First-principles data

MgCd2Hg2Se5 (I-4m2), under biaxial strain of +1.6% in the (001) plane
functional: HSE06
lattice parameter along the a axis: 4.403 Å
cell length c: 29.82 Å
volumetric mass density: 6.003 g/cm^3
average distance from each atom to its closest neighbor: 2.650 Å
shortest center-to-vertex distance in the Cd coordination polyhedron: 2.669 Å
maximum first-shell Cd–neighbour separation r_max: 2.672 Å

Ta2SiSeTe (P3m1), -2% uniaxial strain along [1-100]
functional: r2SCAN+D3(BJ)
lattice parameter along the a axis: 3.584 Å
cell length c: 9.468 Å
volumetric mass density: 9.291 g/cm^3
average distance from each atom to its closest neighbor: 2.578 Å
shortest center-to-vertex distance in the Te coordination polyhedron: 2.817 Å
maximum first-shell Te–neighbour separation r_max: 2.831 Å